Computed values

We ran AM05 on tetragonal intermetallic Fe6GaAl (P4/mmm, no. 123) and found that its density of states within about 0.2 eV of the Fermi level is 0.559 states/eV per atom, its spin polarisation near the Fermi level is -17.93 % and its largest spin moment on one atom is 2.297 μB.
When rhombohedral Ga3AlPSb3 (R3m, no. 160) is calculated with LDA, the density of states within about 0.2 eV of the Fermi level is 0.044 states/eV per atom.
When orthorhombic strontium carbide Sr3C (Cmme, no. 67) is calculated with HSE06, the density of states within about 0.2 eV of the Fermi level is 0.722 states/eV per atom.
We ran MVS on AlB2-type TaB2 (P6/mmm) (-1.5% uniaxial strain along [0001]) and found that its density of states within about 0.2 eV of the Fermi level is 0.336 states/eV per atom and its mean Fermi velocity is 8.646 10⁵ m/s.
When LiO (P63/mmc) (started as wurtzite) is calculated with MS2, the density of states within about 0.2 eV of the Fermi level is 1.076 states/eV per atom and the energy relative to the P63/mmc structure is 674.5 meV/atom.
We ran LDA on tetragonal intermetallic PtPdLiGa (P4mm, no. 99) and found that its density of states within about 0.2 eV of the Fermi level is 0.292 states/eV per atom and its mean Fermi velocity is 6.696 10⁵ m/s.
When orthorhombic NiSi (nickel monosilicide) (Pmmn, no. 59) (+2.4% shear strain between [100] and [001]) is calculated with LDA, the density of states within about 0.2 eV of the Fermi level is 0.281 states/eV per atom and the mean Fermi velocity is 5.880 10⁵ m/s.
We ran WC on tetragonal intermetallic Pt3In (I4/mmm, no. 139) (+2.4% uniaxial strain along [110], other dimensions held) and found that its density of states within about 0.2 eV of the Fermi level is 0.922 states/eV per atom and its mean Fermi velocity is 3.233 10⁵ m/s.
We ran r2SCAN on tetragonal intermetallic Hf3RuRh2 (P4/mmm, no. 123) (at 16 GPa) and found that its density of states within about 0.2 eV of the Fermi level is 0.632 states/eV per atom.
We ran HSE06 on trigonal TiVCSi (P-3m1, no. 164) (-1.6% uniaxial strain along [0001]) and found that its density of states within about 0.2 eV of the Fermi level is 0.303 states/eV per atom, its energy relative to the unstrained cell is 3.297 meV/atom and its uniaxial stress, positive in tension is -5.259 GPa.
We ran OFR2 on tetragonal intermetallic Ni2CuSn (P4/mmm, no. 123) (on the lattice of Pd2CuSn) and found that its density of states within about 0.2 eV of the Fermi level is 0.621 states/eV per atom, its mean Fermi velocity is 4.257 10⁵ m/s and its largest spin moment on one atom is 0.000 μB.
We ran r2SCAN on CrCoPt2 (P4/mmm) (+4.5% biaxial strain in the (001) plane, other dimensions held) and found that its density of states within about 0.2 eV of the Fermi level is 1.183 states/eV per atom, its spin polarisation near the Fermi level is -27.27 % and its largest spin moment on one atom is 3.275 μB.
When orthorhombic intermetallic Pd3In2 (Fddd, no. 70) is calculated with PBEsol, the density of states within about 0.2 eV of the Fermi level is 0.375 states/eV per atom.
We ran rev-vdW-DF2 on trigonal Ge3S4Te2 (P3m1, no. 156) (+0.5% biaxial strain in the (0001) plane) and found that its density of states within about 0.2 eV of the Fermi level is 0.467 states/eV per atom, its energy relative to the unstrained cell is 0.501 meV/atom and its mean in-plane stress, positive in tension is 0.717 GPa.
We ran HSE06 on tetragonal calcium zinc bismuth antimonide CaZnBiSb (I4/mmm, no. 139) and found that its density of states within about 0.2 eV of the Fermi level is 0.079 states/eV per atom.
We ran MS-PBEl on tetragonal Nb2N (diniobium nitride) (I41/amd, no. 141) and found that its density of states within about 0.2 eV of the Fermi level is 0.487 states/eV per atom.